- amorphous InGaZnO4 (cooled at 270 K/ps), O atom (neighbours Ga at 1.88 Å (which has 4 O), Ga at 1.97 Å (5 O), In at 2.24 Å (5 O), In at 2.55 Å (6 O)), defect-free, quenched sample 3, 1 eV broadening, energy scale calibrated to ZnO's measured peak: r2SCAN with a full core hole (remark: not checked against measurements; a learned potential made the glass) O K-edge absorption cross section at the 1st of 3 peaks 1.11 Mb, oxygen K-edge photoabsorption cross section at peak 2 of 3 0.72 Mb, oxygen K-edge X-ray absorption cross section at peak 3 of 3 0.37 Mb